First-principles data

HSE06 on r2SCAN geometries gives a Zn atom (bonded to 4 O; 3.56 Å from the defect) at an O vacancy holding two H (charge 0; as two H on metals; the missing O was bonded to 4 Zn; nearest metals Zn at 1.9 Å, Zn at 1.9 Å, Zn at 2.3 Å, Zn at 2.4 Å and Zn at 3.1 Å) in amorphous ternary oxide containing indium and zinc in a mole ratio of 1 to 5 (remark: such values missed their lab check; a learned potential made the glass) a ⁶⁷Zn C_Q of 23.6 MHz.
LAK on r2SCAN geometries gives a Zn atom (bonded to 5 O; to 4 O without the defect; 3.19 Å from the defect) at an O vacancy (charge +2; the missing O was bonded to 2 In and 2 Zn; nearest metals Zn at 1.7 Å, In at 2.2 Å, In at 2.3 Å, Zn at 2.9 Å and Zn at 3.2 Å) in amorphous ternary oxide containing indium and zinc in a mole ratio of 1 to 2 (remark: such values missed their lab check; a learned potential made the glass; the sign means little, as η is near 1) a ⁶⁷Zn C_Q of -14.4 MHz.
LAK on r2SCAN geometries gives a Zn atom (bonded to 4 O; 3.96 Å from the defect) at an O vacancy with one H 2.5 Å away (charge -1; as H on metal; the missing O was bonded to 1 Ga and 3 Zn; the metals nearest to the vacant site are Ga at 1.6 Å, Zn at 1.6 Å, Zn at 1.7 Å, Zn at 2.5 Å and Ga at 3.2 Å) in amorphous Ga-Zn oxide (Ga:Zn = 1:5) (remark: such values missed their lab check; a learned potential made the glass; metals trap two of the electrons, and in HSE06 such forms are almost never as stable as charge +1) a ⁶⁷Zn C_Q of -13.4 MHz.
DFT-r2SCAN gives a Zn atom (bonded to 4 O; 3.08 Å from the defect) at interstitial H (charge -1; as H on metal; nearest metals Zn at 1.7 Å, Zn at 1.7 Å, Zn at 3.1 Å, Zn at 3.1 Å and Zn at 3.3 Å) in amorphous In-Ga-Zn oxide (In:Ga:Zn = 1:3:6) (remark: such values missed their lab check; a learned potential made the glass; usually not the lowest form at this charge) a ⁶⁷Zn C_Q of -28.5 MHz and an asymmetry parameter η of the electric field gradient tensor of 0.83.
DFT-r2SCAN gives a Zn atom (bonded to 4 O at 2.01 to 2.06 Å) in amorphous ternary oxide containing indium and zinc in a mole ratio of 1 to 3 (pristine structure from quench run 5) (remark: such values missed their lab check; a learned potential made the glass) a ⁶⁷Zn C_Q of 17.1 MHz and an asymmetry parameter η of the electric field gradient tensor of 0.22.
DFT-r2SCAN predicts that a Zn atom (neighbours O at 1.92, 1.92 and 2.06 Å; H at 1.72 Å; nearest metal In at 2.80 Å; 1.72 Å from the defect) at an O vacancy with one H 2.2 Å away (charge -1; as H on metal; the missing O was bonded to 2 In and 1 Ga; the metals nearest to the vacant site are In at 1.4 Å, In at 1.9 Å, Ga at 2.9 Å, Zn at 3.0 Å and Ga at 3.1 Å) in a-InGaZnO4 (low density, 5.53 g/cc) (remark: such values missed their lab check; a learned potential made the glass; it may ionize in a larger cell; metals trap two of the electrons, and in HSE06 such forms are almost never as stable as charge +1) has a ⁶⁷Zn C_Q of -27.9 MHz and an asymmetry parameter η of the electric field gradient tensor of 0.59.
DFT-r2SCAN gives a Zn atom (bonded to 4 O at 1.94 to 2.02 Å) in amorphous In-Ga-Zn oxide (In:Ga:Zn = 1:1:4) (defect-free, quenched sample 5) (remark: such values missed their lab check; a learned potential made the glass) a ⁶⁷Zn C_Q of -10.2 MHz and an asymmetry parameter η of the electric field gradient tensor of 0.58.
LAK on r2SCAN geometries gives a Zn atom (bonded to 4 O; 2.60 Å from the defect) at interstitial H (charge -1; as a hydroxyl; nearest metals Zn at 2.5 Å, Ga at 2.5 Å, Zn at 2.6 Å, Ga at 2.7 Å and Zn at 2.8 Å) in amorphous ternary oxide containing gallium and zinc in a mole ratio of 1 to 2 (remark: such values missed their lab check; a learned potential made the glass; it may ionize in a larger cell; metals trap two of the electrons, and in HSE06 such forms are almost never as stable as charge +1) a ⁶⁷Zn C_Q of 13.8 MHz.
DFT-r2SCAN predicts that a Zn atom (bonded to 4 O; 3.60 Å from the defect) at an O vacancy (charge 0; the missing O was bonded to 2 Ga and 1 Zn; nearest metals Ga at 1.5 Å, Ga at 1.7 Å, Ga at 3.5 Å, Ga at 3.6 Å and Zn at 3.6 Å) in amorphous ternary oxide containing gallium and zinc in a mole ratio of 1 to 1 (remark: such values missed their lab check; a learned potential made the glass; includes a lasting rearrangement of the glass; the sign means little, as η is near 1) has a ⁶⁷Zn C_Q of -14.8 MHz and an asymmetry parameter η of the electric field gradient tensor of 0.93.
DFT-r2SCAN gives a Zn atom (bonded to 4 O; 2.87 Å from the defect) at interstitial H (charge -1; as H on metal; nearest metals Zn at 1.5 Å, Zn at 1.8 Å, Zn at 1.9 Å, Zn at 2.9 Å and Zn at 3.4 Å) in a-InGaZnO (In:Ga:Zn = 2:1:3) (remark: such values missed their lab check; a learned potential made the glass; usually not the lowest form at this charge; includes a lasting rearrangement of the glass; the sign means little, as η is near 1) a ⁶⁷Zn C_Q of -14.5 MHz and an asymmetry parameter η of the electric field gradient tensor of 0.98.
HSE06 on r2SCAN geometries gives a Zn atom (bonded to 5 O; 3.99 Å from the defect) at an O vacancy (charge +2; the missing O was bonded to 4 Ga; nearest metals Ga at 2.0 Å, Ga at 2.1 Å, Ga at 2.3 Å, Ga at 2.4 Å and Ga at 3.6 Å) in amorphous ternary oxide containing gallium and zinc in a mole ratio of 5 to 1 (remark: such values missed their lab check; a learned potential made the glass) a ⁶⁷Zn C_Q of 29.4 MHz.
HSE06 on r2SCAN geometries gives a Zn atom (bonded to 4 O at 1.92 to 2.07 Å) in a-InGaZnO (In:Ga:Zn = 3:2:1) (pristine structure from quench run 5) (remark: such values missed their lab check; a learned potential made the glass) a ⁶⁷Zn C_Q of 23.1 MHz.
HSE06 on r2SCAN geometries predicts that a Zn atom (bonded to 4 O; 3.25 Å from the defect) at an O vacancy holding one H (charge +1; as H on metal; the missing O was bonded to 1 In, 1 Ga and 1 Zn; nearest metals Ga at 1.9 Å, In at 2.1 Å, Zn at 2.2 Å, Ga at 3.5 Å and Zn at 3.6 Å) in a-InGaZnO (In:Ga:Zn = 1:4:1) (remark: such values missed their lab check; a learned potential made the glass) has a ⁶⁷Zn C_Q of -20.2 MHz.
DFT-r2SCAN predicts that a Zn atom (bonded to 4 O at 1.90 to 2.02 Å) (the higher in coupling of 2 such) in amorphous ternary oxide containing indium and zinc in a mole ratio of 2 to 1 (pristine structure from quench run 8) (remark: such values missed their lab check; a learned potential made the glass) has a ⁶⁷Zn C_Q of 21.0 MHz and an asymmetry parameter η of the electric field gradient tensor of 0.32.
LAK on r2SCAN geometries predicts that a Zn atom (neighbours O at 1.90, 1.94 and 1.99 Å; H at 1.81 Å; nearest metal Zn at 2.88 Å; 1.74 Å from the defect) at an O vacancy holding one H (charge +1; as H on metal; the missing O was bonded to 2 In and 2 Zn; nearest metals Zn at 1.7 Å, In at 2.0 Å, In at 2.6 Å, Zn at 2.8 Å and Zn at 3.0 Å) in a-InGaZnO (In:Ga:Zn = 5:1:6) (remark: such values missed their lab check; a learned potential made the glass) has a ⁶⁷Zn C_Q of 25.8 MHz and an asymmetry parameter η of the electric field gradient tensor of 0.22.
DFT-r2SCAN gives a Zn atom (bonded to 4 O; 3.87 Å from the defect) at interstitial H (charge -1; as H on metal; nearest metals Ga at 1.5 Å, Zn at 2.2 Å, Ga at 2.7 Å, Ga at 3.2 Å and Zn at 3.7 Å) in amorphous ternary oxide containing gallium and zinc in a mole ratio of 2 to 1 (remark: such values missed their lab check; a learned potential made the glass; usually not the lowest form at this charge) a ⁶⁷Zn C_Q of 33.7 MHz and an asymmetry parameter η of the electric field gradient tensor of 0.55.